Simulation summary

## periclase (magnesium oxide)
PBEsol+SOC results
theoretical E_gap: 4.39 eV
expt.: band gap 8.0 eV (probably optical gap)

## Hf2Ti3Mo3N8 (No. 6)
PET-MAD-S 1.6 (machine-learned potential) results
min. optical phonon freq. at Γ (imag. as negative): 82.63 cm-1

## TiPtPd2Ge2 (No. 10)
GGA-PBEsol results
average DOS within approximately ±0.4 eV of the Fermi level: 0.670 states/eV per atom

## ordered Ge0.5Si2.5N4 (No. 166)
HSE06@PBE results
theoretical smallest direct gap: 3.631 eV

## barium sulfide (BaS) (No. 225), on the lattice of PbS
HSE results
theoretical smallest direct gap: 2.435 eV
expt.: unstrained BaS (NaCl type, Fm-3m): smallest direct gap 3.94 eV (single crystal, 2 K, direct gap at X point)

## barium chloride (BaCl2) (No. 164)
PBE+D3(BJ) results
remark: without LO-TO splitting
maximum zone-center phonon frequency (no LO-TO splitting): 153 cm-1

## BaCaZr2O6 (No. 123)
RPBE results
remark: doubtful: it includes the strain energy of another functional's geometry
formation energy: -3.04 eV per atom

## Li2HfN2 (P-3m1)
GGA-PBE results
density ρ: 7.318 g/cm³
avg. NN distance r_NN: 2.105 Å
a-axis lattice constant: 3.251 Å
lattice parameter c: 5.462 Å
average nearest-neighbor distance at the 6-coordinate Hf site: 2.231 Å
expt.: a = 3.253, c = 5.457 Å (hexagonal)

## tungsten ditelluride (WTe2), two-dimensional (2D) nanosheet
r²SCAN results
CBM depth below vacuum: 3.75 eV

## thallium lead iodide (TlPbI3) (No. 221)
PET-OMAD-S (machine-learned potential) results
shear modulus (VRH average): 4.88 GPa
isotropic Young's modulus in the Voigt–Reuss–Hill (VRH) scheme: 13.51 GPa
elastic tensor component C11: 49.53 GPa
elastic tensor component C12: 4.55 GPa
elastic tensor component C44: 0.34 GPa
isotropic Poisson ratio (VRH): 0.385

## TlInNP (No. 160), at 6 GPa
LDA results
remark: doubtful
⟨v_F⟩: 4.234 10⁵ m/s

## Mo4Se4TeS3 (No. 8), +2% uniaxial strain along [100]
PBE+D3(BJ) results
a-axis lattice constant: 26.62 Å
unit cell dimension b: 3.253 Å
lattice parameter c: 5.618 Å
density ρ: 6.468 g/cm³
avg. NN distance r_NN: 2.489 Å
shortest bond length from Se to its first coordination sphere: 2.519 Å

## vacancy-ordered double perovskite cesium hexachlorostannate
GGA-PBEsol results
isotropic Poisson ratio (VRH): 0.266
longitudinal sound velocity v_l (polycrystalline): 2.321 km s⁻¹
transverse acoustic velocity v_T in polycrystalline form: 1.311 km s⁻¹
θ_D from the mean sound velocity: 138.5 K

## ordered Al0.25In0.75N (No. 8)
GGA-PBEsol results
theoretical smallest direct gap: 0.372 eV

## CsCNO (Pnma)
GGA-PBEsol results
density ρ: 3.093 g/cm³
avg. NN distance r_NN: 1.678 Å
a-axis lattice constant: 7.780 Å
unit cell dimension b: 6.440 Å
lattice parameter c: 7.496 Å
average first-shell bond length around the O site: 1.224 Å

## KO3Br (No. 160), -3% biaxial strain in the (0001) plane
PBE+D3 results
electron band mass: 0.72 m0

## CoNi2Si6 (No. 71), at 5 GPa
r²SCAN results
volume: 12.4 Å³/atom

## RuCu3 (No. 166)
PET-OMat-S (machine-learned potential) results
volume: 12.5 Å³/atom

## lanthanum disilicide (LaSi2) (No. 139)
r²SCAN results
average DOS within approximately ±0.2 eV of the Fermi level: 0.373 states/eV per atom
⟨v_F⟩: 7.735 10⁵ m/s

## CdBeSeTe (No. 156)
GGA-PBE results
volume: 26.0 Å³/atom

## Co3PtSi4 (No. 146)
GFN1-xTB (tight binding) results
min. optical phonon freq. at Γ (imag. as negative): 92.65 cm-1

## TaSiCSn (No. 156)
LDA results
volume: 16.0 Å³/atom

## Mo12Pt2AgAl (P2/m), -2% biaxial strain in the (010) plane
GGA-PBE results
volume: 15.3 Å³/atom

## KNa2Cl3 (Immm), +3% uniaxial strain along [100]
GGA-PBEsol results
a-axis lattice constant: 4.194 Å
unit cell dimension b: 5.878 Å
lattice parameter c: 12.17 Å
density ρ: 2.119 g/cm³
avg. NN distance r_NN: 2.834 Å
shortest bond length from K to its first coordination sphere: 2.939 Å